Computed values

Al9 Mn1 Mo1 Zn1 in P6̄m2, no. 187 was studied in revPBE, where its magnetic moment equals 0.11 Bohr magnetons per atom.
Within PBE, ordered ZnMnSe₀.₅Te₁.₅ in P3m1, no. 156 (on the lattice of Cd2Mn2SeTe3) is found to have a magnetic moment of 1.22 Bohr magnetons per atom.